Calculated properties

| Crystal | Symmetry | Case | Method | Remark | Result |
|---|---|---|---|---|---|
| manganese(II) titanate-II | - | neutral point defect V_Ti | r2SCAN+U | - | change in total supercell magnetisation on introducing a vacancy 2 μB |
| La3Ni3Zn | Cmcm, orthorhombic | - | r2SCAN+rVV10 | - | formation enthalpy -0.3 eV per atom |
| AlNaSe2 | I4/mcm, tetragonal | - | HSE06 hybrid DFT | - | computed Eg (direct) 3.50 eV; ρ_calc 3.73 g/cc; E_hull (compound itself excluded from the hull) 28 meV atom⁻¹ |
| GaSb2Ti5(321) surface | I4/mcm, tetragonal | - | r2SCAN meta-GGA | - | surface formation energy 1.7 J/m2 |
| La3Te4 | I-43d, cubic | - | r2SCAN+rVV10 | - | magnetic moment 0.0 μB/atom |
| C2TaU | R-3m, rhombohedral | - | DFT (PBEsol) | - | incompressibility 265 GPa |
| CRe2Si2Th2 | C2/m, monoclinic | - | r2SCAN meta-GGA | - | formation enthalpy -0.7 eV per atom |
| BaMgO5Y2 | Pnma, orthorhombic | - | r2SCAN+rVV10 | - | incompressibility 139 GPa |
| sodium gallate(100) surface | Pna2_1, orthorhombic | - | r2SCAN meta-GGA | with the H2O split | adsorption energy E_ads of H2O on a surface metal or metalloid cation -2.33 eV; adsorption energy difference (CO minus H2O) at a metal or metalloid cation site 2.01 eV |
| Nb3Ni | Pm-3n | (111) surface | r2SCAN meta-GGA | on (111), next to Nb | ΔE‡_diss(CH4*, r²SCAN) 0.51 eV; activation barrier Ea for dissociative adsorption of CH4(g) calculated with the r2SCAN functional 0.25 eV; r²SCAN co-adsorption energy of adjacent CH4 fragments -0.85 eV; ETS for CH4 dissociation in r2SCAN 0.25 eV |
| N3NaSi2 | Cmc2_1, orthorhombic | - | HSE06 hybrid DFT | - | computed Eg (direct) 5.84 eV; ρ_calc 3.19 g/cc; E_hull (compound itself excluded from the hull) -126 meV atom⁻¹ |
| K4S4Zr | P4_2/nmc, tetragonal | - | HSE06 hybrid DFT | - | computed band gap 4.3 eV |
| Tl2Pb2Te3 | C2/c | (11-1) surface | r2SCAN+rVV10 | - | surface formation energy 0.3 J/m2 |
| magnesium sesquicarbide | C2/m, monoclinic | point defect C_i | r2SCAN meta-GGA | - | C–host binding energy for a single guest atom -3.40 eV; effective volume of one added carbon atom 14.9 Å3; change in total magnetization of the cell upon insertion of one C atom 2 μB |
| Gd2O5Zr | Cmcm, orthorhombic | - | r2SCAN meta-GGA | - | cell volume per atom 16 Å3/atom |
| Ag3CsNd2Te5 | Cmcm, orthorhombic | neutral point defect V_Te | r2SCAN+rVV10 | 4f moments left out | change in total supercell magnetisation on introducing a vacancy 0.00 μB |